DFT results

crystal, system, method, remark, initial-state O 1s binding-energy shift (relative to its element's mean in the defect-free film) [eV], initial-state O 1s binding-energy shift (relative to the same atom without the defect) [eV]
"amorphous mixed oxide of indium, gallium and zinc in the atomic proportions 2:1:1", "O atom (bonded to 2 In and 2 Zn; 2.48 Å from the defect) at interstitial H (charge -1; as H on metal; nearest metals Zn at 1.7 Å, In at 1.9 Å, In at 2.6 Å, Zn at 2.7 Å and In at 3.0 Å)", r2SCAN, "not checked against measurements; a learned potential made the glass; usually not the lowest form at this charge; without the cell's charged background, about 0.2 eV higher per unit of positive charge; with the core hole its sign may differ", 0.04, -0.25
melt-quenched amorphous InGaZnO4 (quench rate 270 K/ps), "O atom (bonded to 3 Zn; to 1 In and 3 Zn without the defect; 2.92 Å from the defect) at an O vacancy holding one H (charge -1; as H on metal; the missing O was bonded to 1 In and 3 Zn; nearest metals In at 1.6 Å, In at 1.8 Å, Zn at 2.0 Å, Zn at 3.6 Å and In at 3.9 Å)", r2SCAN, "not checked against measurements; a learned potential made the glass; metals trap two of the electrons, and in HSE06 such forms are almost never as stable as charge +1; includes a lasting rearrangement of the glass; without the cell's charged background, about 0.2 eV higher per unit of positive charge; with the core hole its sign may differ", -0.59, -0.82
"amorphous mixed oxide of indium, gallium and zinc in the atomic proportions 10:1:1", "O atom (bonded to 4 In; 3.27 Å from the defect) at interstitial H (charge -1; as a hydroxyl; nearest metals In at 2.6 Å, In at 2.6 Å, In at 2.6 Å, In at 2.7 Å and In at 3.4 Å)", r2SCAN, "not checked against measurements; a learned potential made the glass; it may ionize in a larger cell; metals trap two of the electrons, and in HSE06 such forms are almost never as stable as charge +1; without the cell's charged background, about 0.2 eV higher per unit of positive charge; with the core hole its sign may differ", 0.27, 0.06
amorphous In-Ga-Zn oxide (In:Ga:Zn = 1:3:2), "O atom (bonded to 3 Ga; 2.70 Å from the defect) at interstitial H (charge +1; as a hydroxyl; nearest metals Ga at 2.5 Å, Zn at 2.7 Å, In at 2.8 Å, Ga at 3.4 Å and Ga at 3.4 Å)", r2SCAN, "not checked against measurements; a learned potential made the glass; without the cell's charged background, about 0.2 eV higher per unit of positive charge; with the core hole its sign may differ", 0.67, -0.07
amorphous indium zinc oxide with an atomic In:Zn ratio of 1:1, "O atom (bonded to 4 Zn; 3.12 Å from the defect) at interstitial H (charge -1; as a hydroxyl; nearest metals Zn at 2.2 Å, Zn at 2.4 Å, In at 2.6 Å, In at 2.6 Å and In at 2.7 Å)", r2SCAN, "not checked against measurements; a learned potential made the glass; metals trap two of the electrons, and in HSE06 such forms are almost never as stable as charge +1; includes a lasting rearrangement of the glass; without the cell's charged background, about 0.2 eV higher per unit of positive charge; with the core hole its sign may differ", -0.11, -0.43
"amorphous mixed oxide of indium, gallium and zinc in the atomic proportions 4:2:3", "O atom (bonded to 1 In, 1 Ga and 2 Zn; 2.46 Å from the defect) at interstitial H (charge -1; as H on metal; nearest metals Ga at 1.6 Å, Zn at 2.0 Å, In at 2.7 Å, Zn at 3.0 Å and Zn at 3.3 Å)", r2SCAN, "not checked against measurements; a learned potential made the glass; usually not the lowest form at this charge; without the cell's charged background, about 0.2 eV higher per unit of positive charge; with the core hole its sign may differ", -0.29, -0.52
"amorphous mixed oxide of indium, gallium and zinc in the atomic proportions 1:2:1", "O atom (bonded to 2 Ga and 1 Zn; 2.77 Å from the defect) (the lower in shift of 2 such) at an O vacancy holding one H (charge -1; as H on metal; the missing O was bonded to 1 In, 1 Ga and 1 Zn; nearest metals Ga at 1.7 Å, In at 2.1 Å, Zn at 2.5 Å, Ga at 2.9 Å and Ga at 3.1 Å)", r2SCAN, "not checked against measurements; a learned potential made the glass; it may ionize in a larger cell; metals trap two of the electrons, and in HSE06 such forms are almost never as stable as charge +1; without the cell's charged background, about 0.2 eV higher per unit of positive charge; with the core hole its sign may differ", -0.10, 0.08
"amorphous mixed oxide of indium, gallium and zinc in the atomic proportions 5:1:6", "O atom (bonded to 1 In and 3 Zn; 2.91 Å from the defect) at an O vacancy holding one H (charge -1; as H on metal; the missing O was bonded to 1 In and 3 Zn; nearest metals Zn at 1.6 Å, Zn at 1.8 Å, In at 2.0 Å, Zn at 2.2 Å and Zn at 3.1 Å)", r2SCAN, "not checked against measurements; a learned potential made the glass; it may ionize in a larger cell; metals trap two of the electrons, and in HSE06 such forms are almost never as stable as charge +1; without the cell's charged background, about 0.2 eV higher per unit of positive charge; with the core hole its sign may differ", 0.49, 0.18
amorphous indium gallium oxide with an atomic In:Ga ratio of 1:1, "O atom (bonded to 1 In and 2 Ga; to 2 In and 2 Ga without the defect; 2.34 Å from the defect) at an O vacancy holding two H (charge +2; as one H on metal and a hydroxyl; the missing O was bonded to 1 In and 2 Ga; nearest metals Ga at 1.6 Å, In at 2.1 Å, Ga at 2.7 Å, Ga at 3.0 Å and In at 3.2 Å)", r2SCAN, "not checked against measurements; a learned potential made the glass; without the cell's charged background, about 0.2 eV higher per unit of positive charge; with the core hole its sign may differ", 0.14, -0.01
amorphous indium gallium oxide with an atomic In:Ga ratio of 3:1, "O atom (bonded to 1 In and 2 Ga; to 2 In and 2 Ga without the defect; 3.65 Å from the defect) at interstitial H (charge -1; as a hydroxyl; nearest metals In at 2.6 Å, In at 2.6 Å, In at 2.7 Å, Ga at 2.8 Å and Ga at 2.9 Å)", r2SCAN, "not checked against measurements; a learned potential made the glass; it may ionize in a larger cell; metals trap two of the electrons, and in HSE06 such forms are almost never as stable as charge +1; without the cell's charged background, about 0.2 eV higher per unit of positive charge; with the core hole its sign may differ", 0.48, 0.07
"amorphous mixed oxide of indium, gallium and zinc in the atomic proportions 1:3:6", "O atom (bonded to 1 In, 1 Ga and 1 Zn; 2.53 Å from the defect) at interstitial H (charge -1; as H on metal; nearest metals Ga at 1.6 Å, In at 2.4 Å, Zn at 2.9 Å, Ga at 2.9 Å and Ga at 3.0 Å)", r2SCAN, "not checked against measurements; a learned potential made the glass; usually not the lowest form at this charge; without the cell's charged background, about 0.2 eV higher per unit of positive charge; with the core hole its sign may differ", -0.69, -0.02